Crystal; Space group; Case; Theory; Remark; Result
Hf2Zn3; Cmcm; (001) surface, 4.2 Å film; DFT (LDA); -; work function 4.24 eV
Cr2ZrS4; -; (001) surface slab, about 11 Å thick (on the ordered crystal's own axes), with Se for the outermost S; hybrid DFT (HSE06); -; calculated band gap 0.00 eV
triclinic Li2SnPb3Cl10; P1; -; MACE-MPA-0 (machine-learned potential); doubtful: it relaxed to a cell whose proportions differ from the given one's by over 8%; "shear modulus (Hill average) 5.04 GPa; Young's modulus (Hill average) 13.67 GPa; highest zone-centre vibration of the computed cell 306.7 cm⁻¹; energy of mixing from LiSn2Cl5 and LiPb2Cl5 in the P1 structure 0.230 meV/atom; Poisson's ratio (Hill average) 0.357; longitudinal speed of sound in a polycrystal 2.468 km/s"
Y2ZnAl; Fm-3m; Ag substituting for Zn, 1 in 8; DFT (PBEsol); -; density of states within about 0.4 eV of the Fermi level 0.675 states/eV per atom